{"formula": "polar Pca2₁ phase of Hf0.5Zr0.5O2 with 6.25 cat.% Si", "case": "on a (001) polar-phase template at -2% epitaxial strain, in its own energetically favored orientation, one Hf15Zr15Si2O64 quasirandom configuration", "xc": "r2SCAN+rVV10", "remark": "not checked against measurements", "energy relative to the polar Pca21 film [meV per formula unit]": -8.9}
{"formula": "gaseous GaMe2(AsH3)", "case": "name: (arsine)dimethylgallium", "xc": "CCSD(T)//ωB97X-D3(BJ)", "remark": "not checked against measurements", "vertical ionization energy [eV]": 6.19, "adiabatic ionization energy [eV]": 5.27, "vertical electron affinity [eV]": 0.49, "adiabatic electron affinity [eV]": 0.99, "anion vertical detachment energy [eV]": 1.30}
{"formula": "intermediate in the aqueous cleavage of the Si-O bond of Si(OSiH3)(OH)2-OSiH3 (a cluster model of SiO2) by OH⁻ with N(CH3)4⁺", "case": "3 further explicit waters, etchant at 1 mol/L, its parts already together, associative path; at this point: adduct", "xc": "ωB97M-V/SMD//B3LYP-D4", "Si-O Wiberg bond order (bond to the leaving group)": 0.51, "intrinsic atomic orbital charge on the central Si [e]": 1.84, "intrinsic atomic orbital charge on the leaving O [e]": -1.02}
{"formula": "reaction Mo((CH3)3CN)2Cl* → Mo((CH3)3CN)Cl* + (CH3)3CN* on Mo(110)", "xc": "harmonic transition-state theory on optB88-vdW//rev-vdW-DF2", "remark": "the same calculation in rev-vdW-DF2 missed its lab check on barriers; the saddle has no imaginary mode on a rigid slab", "log10 of the forward rate constant in s⁻¹ (200 °C)": 9.4, "log10 of the forward rate constant in s⁻¹ (300 °C)": 9.9, "log10 of the forward rate constant in s⁻¹ (400 °C)": 10.2, "log10 of the backward rate constant in s⁻¹ (300 °C, per site at unit coverages)": 0.3}
{"formula": "wurtzite GaN", "sg": "P63mc", "case": "vacancy of Ga next to a vacancy of N, charge +3, spin 3/2, about Cs symmetry, nucleus: Ga with 4 N at 1.93 to 1.95 Å, 1.94 Å from the atom with the most spin, mean of 2 alike", "xc": "HSE06", "remark": "a state with opposed spins is lower; the ground state is unsure; the isotropic part lacks core polarization", "principal ⁶⁹Ga hyperfine value (smallest in size) [MHz]": -32.7, "principal ⁶⁹Ga hyperfine value (middle in size) [MHz]": -33.3, "principal ⁶⁹Ga hyperfine value (largest in size) [MHz]": -34.0}
{"formula": "gaseous Si(NH2)(NMe2)", "case": "name: amido(dimethylamido)silicon", "xc": "ωB97M-V//ωB97X-D3(BJ)", "remark": "not checked against measurements", "vertical ionization energy [eV]": 8.53, "adiabatic ionization energy [eV]": 7.97}
{"formula": "Ti3Si (titanium silicide)", "sg": "P4_2/n, #86", "xc": "rev-vdW-DF2", "harmonic enthalpy of formation at 298 K [eV/atom]": -0.491}
{"formula": "amorphous In-Zn mixed oxide with a molar In-to-Zn ratio of 1:3", "case": "O atom (neighbours In at 2.05 Å (which has 4 O), Zn at 2.12 Å (4 O), Zn at 2.14 Å (5 O), Zn at 2.19 Å (5 O); 2.74 Å from the defect) at an O vacancy (charge 0; the missing O was bonded to 1 In and 3 Zn; nearest metals In at 1.7 Å, Zn at 1.8 Å, Zn at 1.9 Å, Zn at 2.3 Å and Zn at 3.4 Å), 1 eV broadening applied, energy calibrant: measured ZnO peak", "xc": "r2SCAN with a full core hole", "remark": "such values missed their lab check; a learned potential made the glass", "onset of the O K-edge absorption (where the cross-section reaches 0.25 Mb) [eV]": 530.65, "centroid of the O K-edge absorption (over 528 to 548 eV) [eV]": 537.89, "peak energy of the O K-edge absorption (1st of 4 peaks) [eV]": 533.9, "peak energy of the O K-edge absorption (2nd of 4 peaks) [eV]": 535.2, "peak energy of the O K-edge absorption (3rd of 4 peaks) [eV]": 536.6, "peak energy of the O K-edge absorption (4th of 4 peaks) [eV]": 543.7}